First-principles data

near-interface carbon interstitial in SiO<sub>2</sub>/4H-SiC(1-100), 1.1 Å into the amorphous SiO2 from interface 1, bonded to 1 C + 1 O at charge +2, bonded to 1 O + 2 Si at charge -2 by r²SCAN (remark: one site in one model; includes a wider rearrangement of the stack; its rebonding leaves an atom further out short of a bond; the defect moves or rebonds away from this site; its depth differs with its charge; the same calculation in HSE06 missed its lab check) -> (+2/+1) charge transition level above the VBM of 4H-SiC 0.57 eV, (+1/0) charge transition level above the VBM of 4H-SiC 1.27 eV
amorphous In-Ga-Zn-O (In:Ga:Zn = 5:1:6), O atom (bonded to 1 In, 1 Ga and 2 Zn at 1.86 to 2.24 Å), defect-free, quenched sample 5 by HSE06 on r2SCAN geometries (remark: such values missed their lab check; a learned potential made the glass) -> electric quadrupole coupling constant C_Q of the O-17 nucleus -4.11 MHz